| Formula | Space group | Case | Theory | Remark | Result |
|---|---|---|---|---|---|
| S substituting for Si at the coincidence NiSi2–TiN interface (Si-terminated NiSi2(111), N-terminated TiN(111)) | - | one solute atom per 0.88 nm², matched at 7:12 surface cells, rotated by 10.9°, TiN strained by -2.8% and -2.8% | GGA-PBEsol | the same calculation in r2SCAN missed its lab check; an idealized interface, with no sites tried inside the TiN; the fracture surfaces are metastable; the conductor would break within itself first | Rice-Wang change in the work of separation per solute atom (negative if embrittling) (solute on the NiSi2 fracture surface) -1.66 eV |
| surface reaction N2H4(ads) → NH2NH(ads) + H(ads) on Cp-covered Ir(111) (1.9 Cp nm⁻²) | - | 1.61 nm² cell | rev-vdW-DF2 | this method missed its lab check on clean surfaces' barriers; the layer has a lower arrangement that the search missed; the clean surface's cell may differ in width | energy of the transition state less that on the clean surface, both relative to the gas 0.44 eV |
| polar o-ZrO2 with 12.5% of the cations replaced by Sc and 3.12% of the O sites left vacant as compensation | - | (001) film at -2% biaxial strain, one quasi-random Zr28Sc4O62 cell, uniform polarization reversal through the tetragonal structure | HSE06 on r²SCAN+rVV10 geometries | the polar phase is strongly distorted | theoretical band gap (at the transition state) 5.36 eV |
| otherwise hydrogen-covered diamond (111) surface | - | reaction CH3* + H* → CH4(g) (recombinative desorption) at two neighbouring top atoms (C-CH3 and C-H), 0.88 nm² cell | HSE06-D3(BJ)//r²SCAN+rVV10 | not checked against measurements | reaction energy (to the separated products) 3.37 eV |
| monoclinic hafnium oxide | - | magnesium-copper pair (Mg_Hf–Cu_i), charge -3, atom: Cu with 4 O at 1.94 to 2.49 Å, 1 Mg at 2.53 Å and 3 Hf at 2.56 to 2.75 Å, part of the defect | r²SCAN | - | Bader charge of Cu (ground state) -0.04 e |
| O interstitial in amorphous In-Ga-O (In:Ga = 1:5) | - | Fermi level at the conduction band minimum, against ½O2 | HISS | a learned potential made the glass; not checked against measurements, and a related check on crystals missed | standard deviation over sites of the formation energy (charge 0) 0.13 eV; standard deviation over sites of the formation energy (charge -2) 0.42 eV |
| silicon (Si) | - | selenium-hydrogen pair (Se_Si–H_i), charge 0, spin 1/2, about C3v symmetry, nucleus: Si with 4 Si at 2.35 to 2.36 Å, 3.86 Å from the atom with the most spin, mean of 3 alike | HSE | the cell is far too small for this state | net spin on the atom (in its Voronoi cell) 0.010 electrons; net s spin on the atom (in its PAW sphere) 0.002 electrons; net p spin on the atom (in its PAW sphere) 0.001 electrons |
| (111) face of copper with one cobalt atom incorporated substitutionally in its first atomic layer | - | - | rev-vdW-DF2 | this method missed its lab check on pure metals; reference state: its moment differs between functionals, so its structure may too | segregation energy (from the like site 4.1 Å deep, negative if this site is favored) 0.36 eV |
| MoC | P-6m2 | Pd migration by the interstitial mechanism | r²SCAN | - | Bader charge of Pd (in the lowest state) -0.42 e; magnetic moment of Pd (in the lowest state) 0 μB; relaxation volume (in the lowest state) 18.9 Å³; shortest Pd-C distance (in the lowest state) 2.01 Å; shortest Pd-Mo distance (in the lowest state) 2.34 Å |
| Mn substituting for Al at the coincidence interface of Al-terminated θ-CuAl2(001) with N-terminated WC-type TaN(0001) | - | substituting on the most compressed Al site, one solute atom per 1.08 nm², matched at 3:15 surface cells, rotated by 15°, TaN strained by 0.1% and -3.7% | r²SCAN | not checked against measurements; an idealized interface, with no sites tried inside the TaN | segregation energy from a substitutional site in bulk CuAl2 (negative if bound) 0.56 eV |
| amorphous oxide of Ga and Zn in the atomic ratio 1:5 | - | Ga atom (neighbours O at 1.83, 1.84, 1.84 and 1.89 Å; nearest metal Zn at 2.92 Å), defect-free, quenched sample 4 | r²SCAN ΔSCF | not checked against measurements; a learned potential made the glass | core-level Ga 2p binding-energy shift (relative to its element's mean in the defect-free film) -0.01 eV |
| the reaction cyclo[CH2CH2CH2CH2CH2CH2CH2CH]* → cyclo[CH2CH2CH2CH2CH2CH2CHCH]* + H* on Al/Cu-terminated θ-CuAl2(101) | - | - | rev-vdW-DF2 | this method missed its lab check | activation barrier from the adsorbed reactant 1.14 eV |
| cubic indium oxide | - | indium-site ruthenium, charge +1, spin 1, on the In site with 6 O at a mean 2.18 Å, about Ci symmetry, nucleus: In with 6 O at 2.11 to 2.22 Å, 3.83 Å from the atom with the most spin, mean of 2 alike | DD-PBE0 on HSE06 geometries | the isotropic part lacks core polarization | isotropic ¹¹⁵In hyperfine coupling a 14.8 MHz; axial ¹¹⁵In hyperfine coupling b (A∥ = a + 2b) 1.24 MHz |
| H-passivated Ge(111) surface with one H bonded to each top-layer Ge | - | band of the Ge-H stretch of GeH bonded to three Ge (5 modes per cell) at the reacting site before the step Ge-H* + MoO2Cl2 → Ge-MoO2Cl* + HCl, 1.2 nm² cell | GGA-PBEsol | - | mean length of the stretching bonds 1.553 Å |
| amorphous oxide of In and Ga in the atomic ratio 2:1 | - | O atom (bonded to 3 In and 1 Ga at 1.94 to 2.32 Å), defect-free, quenched sample 6 | LAK on r²SCAN geometries | such values missed their lab check; a learned potential made the glass | quadrupole coupling C_Q of ¹⁷O -2.54 MHz |
| cubic Y2O3 | Ia-3 | Zr on Y's site next to Zr on Y's site, charge -1, spin 1/2, on the Y site with 6 O at a mean 2.28 Å and the Y site with 6 O at a mean 2.28 Å, about C1 symmetry, nucleus: Zr with 6 O at 2.10 to 2.81 Å, part of the defect, 3.49 Å from the atom with the most spin | HSE | hardly checked against measurements for such a metal; much of the isotropic part may be the PAW potential's error; the isotropic part is numerically unsure by about 3 MHz; the orbital term is left out, and may be large; the isotropic part lacks core polarization | principal ⁹¹Zr hyperfine value (smallest in size) -1.94 MHz; principal ⁹¹Zr hyperfine value (middle in size) -2.66 MHz; principal ⁹¹Zr hyperfine value (largest in size) -3.30 MHz |
| the reaction MoH2Cp2* → MoHCp2* + H* on Mo(110) precovered with 11.4 H per nm² | - | 1.75 nm² cell | harmonic transition-state theory on optB88-vdW//rev-vdW-DF2 | the same calculation in rev-vdW-DF2 missed its lab check on clean surfaces' barriers; an adsorbate's ring lies on the surface, and has nearly left its metal; an adsorbed state may be short-lived; may be too fast, as any rise to the separated fragments isn't counted | log10 of the forward rate constant in s⁻¹ (200 °C) 12.1; log10 of the forward rate constant in s⁻¹ (300 °C) 12.3; log10 of the forward rate constant in s⁻¹ (400 °C) 12.4 |
| bare amorphous Al2O3 | - | Ru atom (bonded to 10 C, and to Al of the surface) of intact adsorbed RuCp2, coverage 0.90 per nm² | HSE06 ΔSCF on r²SCAN+rVV10 geometries | its lab check passed, but had no case like this; one small patch, and a learned potential made the glass; its calibration, in a metal, may not carry over; a bond of the surface opens; less sure for a transition metal in a compound | core-level Ru 3d5/2 binding energy (from the vacuum level of the adsorbate-free surface, calibrated to one measured line) 288.03 eV |
| amorphous phase of In-Ga-Zn-O with 1:1:2 cation stoichiometry | - | O atom (bonded to 1 In, 1 Ga and 1 Zn at 1.85 to 2.08 Å), defect-free, quenched sample 7 | r²SCAN with semicore states | such values missed their lab check; a learned potential made the glass | quadrupole coupling C_Q of ¹⁷O 3.98 MHz |
| α-quartz SiO2 | P3221 | S on O's site next to Zr on Si's site, net spin 0 μB at charge 0 and 1 μB at charge -1 | DD-r²SCAN | such barriers missed their lab check, and real ones can be far lower | classical capture barrier from the configuration-coordinate curves (electron capture at charge 0) 0.15 eV; Marcus capture barrier (electron capture at charge 0) 0.07 eV |
| amorphous Ga-Zn oxide (Ga:Zn = 1:1) | - | O atom (bonded to 2 Ga and 1 Zn; 3.42 Å from the defect) at an O vacancy (charge +2; the missing O was bonded to 2 Ga and 1 Zn; nearest metals Ga at 3.0 Å, Zn at 3.0 Å, Ga at 3.0 Å, Ga at 3.0 Å and Ga at 3.7 Å) | r²SCAN | such values missed their lab check; a learned potential made the glass; includes a lasting rearrangement of the glass | quadrupole coupling C_Q of ¹⁷O 6.57 MHz; field-gradient asymmetry η 0.38 |
| hexagonal lanthanum oxide | P-3m1 | hafnium-zirconium pair (Hf_La–Zr_La), in its lowest form at each charge | DD-r²SCAN | not checked against measurements | relaxation volume (charge +2, Fermi level at the valence band top) -9.8 Å³; relaxation volume (charge +2, Fermi level at the conduction band bottom) -8.9 Å³; slope of the formation energy with tensile biaxial strain in the (001) plane (charge +2, Fermi level at the valence band top) 307 meV/%; slope of the formation energy with tensile strain under uniaxial stress along [100] (charge +2, Fermi level at the valence band top, minimum over orientations) 1 meV/%; slope of the formation energy with tensile strain under uniaxial stress along [100] (charge +2, Fermi level at the valence band top, maximum over orientations) 88 meV/% |
| Nb4N3 | I4/mmm | interstitial Na | optB86b-vdW on r²SCAN geometries | not checked against measurements | solution energy (against bulk Na) 7.32 eV |
| amorphous oxide of In and Zn in the atomic ratio 1:2 | - | O atom (bonded to 1 In and 2 Zn at 1.94 to 2.10 Å), defect-free, quenched sample 6 | r²SCAN with semicore states | such values missed their lab check; a learned potential made the glass | quadrupole coupling C_Q of ¹⁷O 3.56 MHz |
| single iron adatom at an A-type step, with its square microfacet, on Ni(111) | - | - | RPBE | - | energy at the step's foot relative to the terrace -0.818 eV |
| HCHO on the dmpd-covered Ru(0001) surface (1.3 dmpd nm⁻²) | - | 1.59 nm² cell, dmpd: 2,4-dimethylpentadienyl | rev-vdW-DF2 | - | net Bader charge on the adsorbate -0.67 e; work function change on adsorption -0.01 eV; highest harmonic wavenumber of the adsorbate 2937 cm-1 |
| amorphous oxide of In and Ga in the atomic ratio 1:2 | - | O atom (bonded to 3 Ga; 2.89 Å from the defect) at an O vacancy holding two H (charge +2; as one H on metal and a hydroxyl; the missing O was bonded to 3 Ga; nearest metals Ga at 2.0 Å, Ga at 2.1 Å, Ga at 2.3 Å, Ga at 2.8 Å and Ga at 3.1 Å) | r²SCAN | not checked against measurements; a learned potential made the glass; without the cell's charged background, about 0.2 eV higher per unit of positive charge; with the core hole its sign may differ | initial-state O 1s binding-energy shift (relative to its element's mean in the defect-free film) 0.42 eV; initial-state O 1s binding-energy shift (relative to the same atom without the defect) 0.22 eV |
| Ni2Al3 | P-3m1 | bromine in an interstitial position, another low site, Br next to 6 Al and 1 Ni, host Ni displaced off the lattice sites, 0.78 Å from the nearest ideal Ni site | r²SCAN | - | shortest Br-Al distance 2.30 Å; shortest Br-Ni distance 2.75 Å |
| Ga vacancy near the interface of Si3N4 on the polar faces of Al0.25Ga0.75N | - | 0.7 Å into the Al0.25Ga0.75N from interface 1, the metal face, (0001), of Al0.25Ga0.75N against Si3N4, at a site bonded to 4 N | r²SCAN | one site in one model; a metastable level in HSE06; includes a wider rearrangement of the stack; the same calculation in HSE06 missed its lab check | transition level above valence band of Al0.25Ga0.75N (+1/0) 1.63 eV |
| gaseous ZnCl(OAc) | - | name: (acetato)chlorozinc | binary-encounter-Bethe (BEB) theory on Hartree-Fock orbitals with an ωB97M-V threshold | not checked against measurements | total electron-impact ionization cross section at 12 eV 0.107 Å²; total electron-impact ionization cross section at 15 eV 1.02 Å² |
| m-zirconia | - | zirconium-site titanium, charge -1, spin 1/2, about C1 symmetry, nucleus: O with 2 Zr at 2.04 to 2.06 Å and 1 Ti at 2.06 Å, 2.06 Å from the atom with the most spin | DD-PBE0 on HSE06 geometries | - | isotropic ¹⁷O hyperfine coupling a 2.67 MHz; axial ¹⁷O hyperfine coupling b (A∥ = a + 2b) -1.10 MHz; quadrupole coupling eQVzz/h of ¹⁷O -0.57 MHz; net spin on the atom (in its Voronoi cell) 0.000 electrons |
| Si-H bond oxidation by H2O2 with NH3 in aqueous solution, SiH2(GeH3)-H cluster model of SiGe | - | 3 further explicit waters, etchant at 1 mol/L, its parts already together, multistep oxidation | r²SCAN-D4/SMD//B3LYP-D4 | this method missed its lab check | Gibbs energy barrier at 25 °C (largest rise from the reactants or any minimum reached first) 65.6 kJ/mol; log10 of the Eyring rate per bond in s⁻¹ (25 °C, 1 mol/L of preassociated etchant) 1.3 |